Task: estimate the DFT-PBEsol result for TaRuNiAl (P4mm, no. 99).
Answer: frequency of the lowest Γ-point optical mode (negative values denote imaginary frequencies) 134.8 1/cm

Q: What does DFT-HSE06 give for SrLi₄CTe (11-20) (R3m, no. 160) (10.6 Å thick) (remark: doubtful: the cells may differ in a second way, such as a distortion that only some of them made, so their differences needn't come from the stated change)?
A: The E_vac − E_VBM is 2.84 eV.

Task: estimate the PBEsol+D3(BJ) result for a neutral vacancy on the arsenic sublattice (VAs) (site 2 of 2) in Al₄PSbAs₂ (I-4, no. 82) (32-atom supercell) (remark: doubtful).
Answer: cell spin magnetic moment 0.000 μB and largest local magnetic moment (spin contribution) 0.000 μB

Q: What does DFT-HSE06 give for a sheet of PtS2 (P-3m1) (4 layers)?
A: The electron affinity χ is 4.82 eV.

Task: estimate the DFT-PBE result for a neutral Mg-on-Sn antisite in MgCu2SnTe4 (I-4) (32-atom cell).
Answer: average outward displacement of the defect's nearest neighbors -0.035 angstrom and maximum host-atom displacement 0.084 angstrom

Task: estimate the PBE+D3(BJ) result for a 2D slab of ZrTiTe₄ (P2/m, no. 10) (3-layer-thick film).
Answer: energy of cleavage 0.64 J/m^2

Task: estimate the DFT-r2SCAN result for a vanadium atom occupying a titanium lattice site in TiSnO₄ (Cmmm, no. 65) (1 in every 4 substituted) (remark: doubtful: it includes the strain energy of another functional's geometry).
Answer: substitutional energy 2.29 eV

Q: What does DFT-PBE give for VNbO₅ (P1, no. 1)?
A: The average volume per atom is 13.5 Å³ per atom.

Q: What does DFT-PBEsol give for PdNiGe₂ (100) (Pmn2₁, no. 31) (7.1 Å thick) (remark: doubtful: it includes the strain energy of another functional's geometry)?
A: The γ_surf is 1.41 J/m^2.

Task: estimate the DFT-PBE result for the (10-10) surface of CdSn2Te3 (P-3m1) (11.6 Å film).
Answer: ⟨d_NN⟩ 2.979 angstrom, distance between the top and bottom atomic planes of the slab 10.28 angstrom and shortest nearest-neighbor distance 2.854 angstrom

Q: What does GW (G0W0 from PBEsol) give for Ga₄AsP₃ (P-43m, no. 215)?
A: The computed band-gap energy is 1.76 eV.
When GaP0.75As0.25 (alloy, F-43m) is measured, the band gap is 2.12 eV (300 K, indirect, single-crystal epitaxial film, optical measurement).

Q: What does optB88-vdW give for a 2D slab of HfSnS₂Se₂ (Pm, no. 6) (2-layer-thick film) (remark: doubtful)?
A: The electron work function is 6.32 eV.

Task: estimate the DFT-PBE result for a neutral native nitrogen interstitial (Nᵢ) in GeSi₅N₈ (I-4, no. 82) (28-atom supercell).
Answer: maximum host-atom displacement 0.643 angstrom

Q: What does BLYP give for YInSc5N7 (Cm)?
A: The electron effective mass m* is 0.34 m₀.

Task: estimate the optB88-vdW result for HfZr₂TiN₄ (P2/m, no. 10).
Answer: electronic DOS in a window of about ±0.4 eV centered on the Fermi energy 0.354 states/eV per atom

Task: estimate the RPBE result for the (11-20) surface of CoAg (P-6m2) (5.4 Å film) (remark: doubtful: it includes the strain energy of another functional's geometry).
Answer: γ_surf 0.83 J/m^2

Task: estimate the DFT-PBE result for a gallium atom occupying a silicon lattice site (GaSi) in SnSi (Pmma, no. 51) (6.25% Ga substitution).
Answer: unit-cell edge length b 4.313 angstrom, doped-site bond distance d_avg, averaged over the 4 nearest neighbours 2.566 angstrom and per-atom volume change ΔV/V_0 0.189 %

Task: estimate the CHGNet 0.3.0 (machine-learned potential) result for Si₉C₈As (Cm, no. 8) (two dopants in close proximity).
Answer: binding energy E_b of the defect pair (negative for attraction) -0.040 eV

Q: What does r2SCAN+rVV10 give for a neutral vacancy on the cesium sublattice (VCs) in cesium chloride (CsCl) (Cmmm, no. 65) (in-plane strain: -3% biaxial, plane: (110), cell size: 32 atoms, μ_Cl at the Cl-rich limit) (remark: doubtful: it includes the strain energy of another functional's geometry)?
A: The defect formation energy is 0.87 eV.

Q: What does DFT-PBEsol give for Ag₃Au₅ (I4/mmm, no. 139)?
A: The electronic DOS in a window of about ±0.4 eV centered on the Fermi energy is 0.267 states/eV per atom.

Task: estimate the PBE+D3(BJ) result for the (100) surface of MgPbO2 (P4/nmm) (8.0 Å film).
Answer: E_vac − E_VBM 4.83 eV

Q: What does DFT-PBE give for MoGeSi (I4mm, no. 107) (remark: doubtful)?
A: The electronic DOS in a window of about ±0.2 eV centered on the Fermi energy is 0.136 states/eV per atom.

Task: estimate the DFT-PBEsol result for a neutral vacancy on the zirconium sublattice (VZr) in HfZrN₂I₂ (R3m, no. 160) (24-atom supercell, elemental reference states) (remark: doubtful: it includes the strain energy of another functional's geometry).
Answer: defect formation energy 9.48 eV

Q: What does optB88-vdW give for RbNaS₃ (Cmc2₁, no. 36)?
A: The hole effective mass (harmonic mean over directions) is 2.330 m₀.

Task: estimate the DFT-PBEsol result for TlInTe5 (I-4).
Answer: polycrystalline longitudinal sound velocity 2.390 km s⁻¹, polycrystalline shear wave velocity 1.445 km s⁻¹ and Debye temperature derived from elastic moduli 148.0 K

Q: What does PET-OMat-S+D3(BJ) (machine-learned potential) give for a neutral vacancy on the sulfur sublattice (VS) (site 1 of 3) in MoSSe (Cm, no. 8) (27-atom supercell, elemental reference states)?
A: The defect formation energy is 3.40 eV.

Q: What does mBJ give for Mg₃ZnGe₂O₈ (P-3m1, no. 164) (remark: doubtful)?
A: The hole effective mass (harmonic mean over directions) is 1.950 m₀.

Task: estimate the DFT-r2SCAN result for Au substituting for Cd in chalcopyrite CdGeP2 (I-42d) (1 in 8).
Answer: unit-cell edge length a 5.761 angstrom, lattice constant c 10.71 angstrom, doped-site bond distance d_avg, averaged over the 4 nearest neighbours 2.448 angstrom and per-atom volume change ΔV/V_0 -1.061 %

Task: estimate the PET-OMat-S (machine-learned potential) result for Si₅C₃Sn₂ (Cm, no. 8).
Answer: average volume per atom 16.3 Å³ per atom

Q: What does DFT-PBE give for a nickel atom occupying a ruthenium lattice site (NiRu) in FeSi-type ruthenium monosilicide (1 in every 32 substituted)?
A: The unit-cell edge length a is 4.729 angstrom, the doped-site bond distance d_avg, averaged over the 13 nearest neighbours is 2.675 angstrom and the per-atom volume change ΔV/V_0 is -0.434 %.

Task: estimate the PET-OMat-S (machine-learned potential) result for FeTi2S2Se2 (C2/m).
Answer: frequency of the lowest Γ-point optical mode (negative values denote imaginary frequencies) 113.9 1/cm

Task: estimate the DFT-PBE result for In₂AlP₂Sb (010) (Imm2, no. 44) (6.4 Å thick).
Answer: γ_surf 0.59 J/m^2